Within DD-PBE0 + transition-state theory with r2SCAN prefactors, interstitial H in amorphous In-W oxide (In:W = 5:1) (165-atom sample no. 1) (remark: a learned potential made the glass; the activation energy is too high, to judge by measurements on In-Ga-Zn oxides) is found to have a log10 of the defect diffusion coefficient in cm²/s for charge state +1 at 100 °C of -19.1, a log10 of the defect diffusion coefficient in cm²/s for charge state +1 at 200 °C of -15.4, a log10 of the defect diffusion coefficient in cm²/s for charge state +1 at 300 °C of -12.9 and a log10 of the defect diffusion coefficient in cm²/s for charge state +1 at 400 °C of -11.2.
AlClI* → AlI* + Cl*, Al/Cu-terminated η2-CuAl(001), axes b < c < a was studied in harmonic transition-state theory on r2SCAN+rVV10//rev-vdW-DF2 (remark: the same calculation in rev-vdW-DF2 missed its lab check on barriers), where its lg(k$_{fwd}$/s⁻¹) at 200 °C equals 5.6, its lg(k$_{fwd}$/s⁻¹) at 300 °C equals 6.9, its lg(k$_{fwd}$/s⁻¹) at 400 °C equals 7.7 and its log10 of the site-normalized backward rate constant in s⁻¹ at unit coverages, 300 °C equals 7.3.